Computed values

A nanosheet of Sn3S2Te2Se2 was studied in DFT-HSE06 (remark: doubtful), where its electron affinity equals 5.08 eV.
A nanosheet of SnO (Pmn21) (4 monolayers) was studied in PBE+D3(BJ), where its electron affinity equals 3.34 eV. Experimentally, SnO (P4/nmm) has an electron affinity of 3.8 eV (printed film about 4 nm thick, UPS).